trigonal Sn6O (space group #162), at a pressure of 4 GPa by DFT-PBEsol => average DOS within approximately ±0.2 eV of the Fermi level 0.543 states/eV per atom
orthorhombic MoLaSb3 (space group #57) by DFT-r2SCAN => average DOS within approximately ±0.4 eV of the Fermi level 0.542 states/eV per atom
tetragonal ZnMnNa2Sb2 (space group #115), biaxially strained by +1% in the (001) plane by SevenNet-0 (machine-learned potential) => energy difference ΔE with respect to the unstrained lattice 0.569 meV atom⁻¹, average in-plane normal stress (+ tensile, − compressive) 0.357 GPa
orthorhombic titanium orthosilicate (TiSiO4) (space group #65) by mBJ => average electron effective mass 1.11 m_0